Calculated properties

* amorphous SiO2 with 4.1 OH per nm², etch step (*O)2Si(OH)2 + HCl(g) → (*O)2SiCl(OH) + H2O(g) (HCl replacing OH), at a site where one Si atom starts bonded to O at 1.60, O at 1.63, O at 1.64, O at 1.64 Å, 1.45 nm² cell: ωB97M-V//r2SCAN+rVV10 with a CCSD(T) cluster correction (remark: r2SCAN+rVV10 missed its lab check on barriers; one patch of a glass that a learned potential made; one site of one small amorphous model; the surface is metastable, as it has a lower form) barrier height measured from the adsorbed state 0.89 eV, transition-state energy vs. reactants at infinite separation 0.60 eV, reverse barrier height referenced to the adsorbed products 0.37 eV
* H-passivated Si(100)-(2×1), each dimer atom bonded to one H, reaction Si-H* + HfCp(NMe2)3 → Si-Hf(C5H5)(NMe2)2* + HNMe2 (ligand exchange on a hydrogen-ended surface), 1.18 nm² surface cell: r2SCAN+rVV10 (remark: not checked against measurements) ΔE‡ (from the adsorbed state) 0.57 eV, saddle-point energy relative to the separated reactants -0.09 eV, E_b,rev referenced to the adsorbed products 0.43 eV, overall energy barrier including desorption (largest rise from any state to a later one) 0.57 eV
* bare Si(001)-2×1 surface, reaction SiHCl3(g) → SiCl3* + H* (dissociative adsorption) at the two atoms of one dimer (bare Ge and bare Ge), 2.36 nm² surface cell: HSE06-D3(BJ)//r2SCAN+rVV10 (remark: r2SCAN+rVV10 missed its lab check on barriers) ΔE‡ (from the adsorbed state) 0.67 eV, saddle-point energy relative to the separated reactants 0.05 eV, backward reaction barrier 2.08 eV, overall energy barrier (largest rise from any state to a later one) 0.67 eV
* a-Si3N4 with 4.3 NH2/nm² and 4.3 NH/nm², reaction N-H* + Hf(MeCp)2Me2 → N-Hf(MeCp)2Me* + CH4 (Hf(MeCp)2Me2 = dimethylbis(methylcyclopentadienyl)hafnium) at a full inhibitor layer of acetic acid (bound by AcOH + NH2* → C2H3O2* + NH3; 4.3 per nm²), less one molecule per cell,, 1.16 nm² supercell: ωB97M-V//r2SCAN+rVV10 (remark: not checked against measurements; crowded by its periodic images; its edge-sharing tetrahedra may be unusually reactive; one patch of a glass that a learned potential made; the slab has a lower form) barrier height measured from the adsorbed state 2.01 eV